According to r2SCAN ΔSCF on r2SCAN+rVV10 geometries, a C atom (bonded to O and 2 C, and to Pt of the surface) of intact adsorbed acetylacetone (enol) on bare (111)-oriented platinum surface (adsorbate coverage of 0.94 per nm²) (remark: its lab check passed, but had no case like this) has a C 1s core-level binding energy relative to EF (calibrated against one experimental peak) of 285.31 eV.
According to r2SCAN+rVV10//rev-vdW-DF2, the dissociation of adsorbed SiH3CH3 into adsorbed CH3 and SiH3 on Si-terminated TaSi2(10-12) with 17.7 preadsorbed Ta atoms per nm² (A = 1.53 nm²) (remark: the same calculation in rev-vdW-DF2 missed its lab check on clean surfaces' barriers; it may split as it lands; the layer has a lower arrangement that the search missed; the barrier may be too high, as the path starts above the reactants' lowest state) has an activation energy (Ea) relative to the adsorbed reactant state of 0.87 eV.